DFT results

AlCr(BO3)2 (R-3); r2SCAN+U; formation energy -2.8 eV/atom
In4 S3 Se1 (P63/mmc); r2SCAN+rVV10; formation energy -0.7 eV/atom
Cu1 Zn2 Zr1 (Fm-3m); DFT (r2SCAN); formation energy -0.2 eV/atom
Ta2O5 (C2); r2SCANh; formation energy -2.7 eV/atom [experiment: Ta2O5 (β): formation enthalpy = -489 kcal/mol, or -3.029 eV/atom (powder, 298.15 K, combustion bomb calorimetry)]
Al1 C4 Li1 N8 Sr2 (I-42m); r2SCANh; formation energy -0.8 eV/atom
Al1 B1 Y3 (Pm-3m); DFT (PBEsol); formation energy -0.2 eV/atom
Ba2SnTaO6 (Fm-3m); DFT (r2SCAN); formation energy -2.8 eV/atom
Al2 Bi1 P2 S8 Sb1 Te1 (P1); r2SCAN+rVV10; formation energy -0.5 eV/atom
half-Heusler HfRhSb; DFT (r2SCAN); formation energy -1.1 eV/atom
La4Bi2O3 (P42/nnm); r2SCAN+rVV10; formation energy -2.6 eV/atom
Ac5 In1 Te4 (I4/m); r2SCAN+rVV10; formation energy -1.6 eV/atom
K1 Te2 (Immm); r2SCAN+rVV10; formation energy -0.7 eV/atom
Al2 As2 Si7 (R3m); DFT (r2SCAN); formation energy -0.2 eV/atom
PdO2 (Pa-3); r2SCAN+rVV10; formation energy -0.4 eV/atom
C7 Cr9 N2 (Immm); DFT (r2SCAN); formation energy -0.1 eV/atom
As1 Hg1 P1 (P41212); hybrid DFT (HSE06); formation energy 0.0 eV/atom
In1 O2 Y1 (P3m1), spin-restricted; DFT (r2SCAN); formation energy -2.5 eV/atom
Cd1 Ga2 In7 N9 O1 (P1); DFT (r2SCAN); formation energy -0.3 eV/atom
Mo1 Nb1 Zr7 (R3); DFT (r2SCAN); formation energy 0.0 eV/atom
Ca1 In2 Ru1 Zr2 (P4/mmm); DFT (r2SCAN); formation energy -0.5 eV/atom
alpha-vanadium pentoxide (Pmmn); DFT (r2SCAN); formation energy -2.5 eV/atom [experiment: formation enthalpy = -1551 kJ/mol, or -2.296 eV/atom (orthorhombic, 298 K)]
Br1 I1 Zr1 (R3m); DFT (r2SCAN); formation energy -1.2 eV/atom
LiMgCdInTe4 (I-4); hybrid DFT (HSE06); formation energy -0.8 eV/atom
Cd1 Ge6 Te7 (R3m); r2SCAN+rVV10; formation energy -0.1 eV/atom